When MnNiZn6 (P4/mmm) is calculated with PBEsol, the near-Fermi-level density of states (DOS, window half-width ≈ 0.4 eV) is 0.395 states/eV per atom, the spin polarization near the Fermi level is -10.59 % and the maximum spin magnetic moment on a single atom is 2.935 μ_B.

When Zn substituting for Ag in Sc3AgIn2 (P-3m1) (1 in 6) is calculated with r²SCAN, the near-Fermi-level density of states (DOS, window half-width ≈ 0.4 eV) is 0.730 states/eV per atom.

When a neutral Ca-on-Y antisite defect (Ca_Y) in YCaSeS (#160) (28-site supercell) is calculated with HSE06, the near-Fermi-level density of states (DOS, window half-width ≈ 0.4 eV) is 0.290 states/eV per atom.

When Ga6PtSr (#123) is calculated with HISS, the near-Fermi-level density of states (DOS, window half-width ≈ 0.4 eV) is 0.227 states/eV per atom.

We ran PBEsol on a neutral Sb vacancy (5-fold site) in Sr2IrRh4Sb3 (P-4m2) (30-atom cell) and found that its near-Fermi-level density of states (DOS, window half-width ≈ 0.4 eV) is 0.695 states/eV per atom.

When a Cd atom occupying a Mg lattice site (Cd_Mg) in Ir3La2MgGe4 (#115) (on 1 of 4 sublattice sites) is calculated with r²SCAN, the near-Fermi-level density of states (DOS, window half-width ≈ 0.4 eV) is 0.553 states/eV per atom.

We ran r²SCAN on a Fe atom occupying a Mn lattice site (Fe_Mn) in MnW2B2 (#127) (on 1 of 6 sublattice sites) (remark: not the ground state) and found that its near-Fermi-level density of states (DOS, window half-width ≈ 0.4 eV) is 0.347 states/eV per atom, its spin polarization near the Fermi level is -9.18 %, its total magnetic moment per cell is 14.47 μ_B and its maximum spin magnetic moment on a single atom is 2.484 μ_B.

We ran SCAN on ReRa2AgS5O (#107) and found that its near-Fermi-level density of states (DOS, window half-width ≈ 0.4 eV) is 0.619 states/eV per atom.

When a neutral Pt monovacancy (V_Pt) (site 3 of 4) in Sn2AlPt9 (#123) (24-site supercell) is calculated with PBEsol, the near-Fermi-level density of states (DOS, window half-width ≈ 0.4 eV) is 0.438 states/eV per atom.

When Pd4Mo4WV7 (#107) is calculated with HSE06 (remark: doubtful: the average over energy may be far from the value at the Fermi level itself, and can even change the other way), the near-Fermi-level density of states (DOS, window half-width ≈ 0.4 eV) is 0.456 states/eV per atom.

When Au substituting for Ir (14-fold site) in Zr3Ir4 (R-3) (1 in 16) is calculated with OFR2, the near-Fermi-level density of states (DOS, window half-width ≈ 0.4 eV) is 0.575 states/eV per atom.

We ran HSE06 on a neutral Si monovacancy (V_Si) in Cu6MgSi2 (#123) (36-site supercell) and found that its near-Fermi-level density of states (DOS, window half-width ≈ 0.4 eV) is 0.220 states/eV per atom.

When a Sr atom occupying a Ba lattice site (Sr_Ba) in FeZrBa2O6 (#225) (on 1 of 6 sublattice sites) is calculated with PBEsol, the near-Fermi-level density of states (DOS, window half-width ≈ 0.4 eV) is 0.318 states/eV per atom, the spin polarization near the Fermi level is -96.48 %, the total magnetic moment per cell is 6 μ_B and the maximum spin magnetic moment on a single atom is 1.615 μ_B.

We ran r²SCAN on a neutral Ga-on-In antisite defect (Ga_In) (site 1 of 2) in GaIn4Te3Se2 (#12) (30-site supercell) and found that its near-Fermi-level density of states (DOS, window half-width ≈ 0.4 eV) is 0.416 states/eV per atom.

When a Hf atom occupying a Ti lattice site (Hf_Ti) in NiTiSc (#189) (on 1 of 9 sublattice sites) is calculated with HSE06, the near-Fermi-level density of states (DOS, window half-width ≈ 0.4 eV) is 0.489 states/eV per atom.

When a vanadium atom occupying a Ta lattice site (4-fold site) in Ta10Ge5Si (#22) (on 1 of 20 sublattice sites) is calculated with HSE06, the near-Fermi-level density of states (DOS, window half-width ≈ 0.4 eV) is 0.318 states/eV per atom.